orthorhombic CaHoCuSe3 [Cmcm, No. 63]; r2SCAN shifted to the HSE06 gap; refractive index n (λ → ∞): 2.62; ion-clamped dielectric constant: 6.84; refractive index at 589 nm: 2.85; optical birefringence (λ → ∞): 0.055; double refraction for 589 nm light: 0.071; optical absorption edge at 1 μm⁻¹ (direct transitions only): 2.52 eV
monoclinic Cs2BaUSe4 [P2/m, No. 10]; r2SCAN+rVV10 shifted to the HSE06 gap; refractive index n (λ → ∞): 2.11; ion-clamped dielectric constant: 4.47; refractive index at 589 nm: 2.22; optical birefringence (λ → ∞): 0.115; double refraction for 589 nm light: 0.163; optical absorption edge at 1 μm⁻¹ (direct transitions only): 2.58 eV
triclinic Co2B2O5 [P-1, No. 2]; r2SCAN+U shifted to the HSE06 gap; refractive index n (λ → ∞): 1.78; ion-clamped dielectric constant: 3.15; refractive index at 589 nm: 1.80; optical birefringence (λ → ∞): 0.084; double refraction for 589 nm light: 0.089; Abbe coefficient: 49 [lab value: refractive index = 1.82 (at 589 nm, least principal value)]
TlCu5V3O13 [P-1]; r2SCAN shifted to the HSE06 gap; refractive index n (λ → ∞): 2.25; ion-clamped dielectric constant: 5.04; refractive index at 589 nm: 2.36; optical birefringence (λ → ∞): 0.138; double refraction for 589 nm light: 0.147; Abbe coefficient: 13
C11H16N4O5 [P21]; r2SCAN+rVV10 shifted to the HSE06 gap; refractive index n (λ → ∞): 1.64; ion-clamped dielectric constant: 2.68; refractive index at 589 nm: 1.66; optical birefringence (λ → ∞): 0.066; double refraction for 589 nm light: 0.071; Abbe coefficient: 44
rhombohedral ordered K0.8Na0.2H [R-3m, No. 166]; r2SCAN shifted to the HSE06 gap; refractive index n (λ → ∞): 1.60; ion-clamped dielectric constant: 2.55; refractive index at 589 nm: 1.64; optical birefringence (λ → ∞): 0.004; double refraction for 589 nm light: 0.005; Abbe coefficient: 18
orthorhombic SrPb2UO8 [Cmmm, No. 65]; r2SCAN shifted to the HSE06 gap; refractive index n (λ → ∞): 2.20; ion-clamped dielectric constant: 4.85; refractive index at 589 nm: 2.36; optical birefringence (λ → ∞): 0.178; double refraction for 589 nm light: 0.199; optical absorption edge at 1 μm⁻¹ (direct transitions only): 2.25 eV
tetragonal Ba8H2As4O [I4/mmm, No. 139]; r2SCAN+rVV10 shifted to the HSE06 gap; refractive index n (λ → ∞): 2.78; ion-clamped dielectric constant: 7.71; refractive index at 589 nm: 3.25; optical birefringence (λ → ∞): 0.038; double refraction for 589 nm light: 0.197; optical absorption edge at 1 μm⁻¹ (direct transitions only): 1.25 eV